First-principles data

Q: What does r2SCAN+rVV10 give for a slab model of the orthorhombic Pca21 ZrO2 (001) surface (free-standing, 3 cation layers) (2 adsorbed H2O per face in a 27 Å² cell, negative face given 1 H⁺ taken from the positive face, polar direction c) (remark: not checked against measurements)?
A: The surface energy (mean of both faces, relative to the crystal and free H2O at 0 K) is -0.19 J/m^2, the relative energy ΔE taking the bulk m-phase (P21/c) and isolated H2O at 0 K as zero is -72.4 meV per cation and the E(parent bulk) − E(monoclinic P21/c bulk) is 34.8 meV per cation.

Q: What does LDA on r2SCAN+rVV10 geometries give for a free-standing (112) film of 8 cation layers cut from tetragonal (P42/nmc) Hf0.5Zr0.5O2 (indexed on a 3.6 × 3.6 × 5.2 Å cell, Hf and Zr in alternate planes, at -1.5% biaxial strain, bare) (remark: not checked against measurements)?
A: The surface energy (mean of both faces, relative to the equally strained crystal) is 1.86 J/m^2, the total energy referenced to the zero-strain bulk monoclinic phase (space group P21/c) is 599.4 meV per cation, the energy of the corresponding bulk at the same strain with respect to unstrained monoclinic (P21/c) bulk is 82.4 meV per cation and the magnitude of the vacuum potential step across the slab is 0.05 eV.

Task: estimate the r2SCAN on r2SCAN+rVV10 geometries result for a freestanding (112)-oriented tetragonal HfO2 (P42/nmc) thin film with a thickness of 16 cation layers (indices in the a, b, c = 3.6, 3.6, 5.2 Å setting, adsorbate-free, no symmetry breaking allowed) (remark: not checked against measurements; keeps its phase only while its symmetry is held).
Answer: surface energy (mean of both faces) 1.84 J/m^2, energy difference E − E_m (m: bulk monoclinic P21/c phase) 408.3 meV per cation and magnitude of the vacuum potential step across the slab 0.00 eV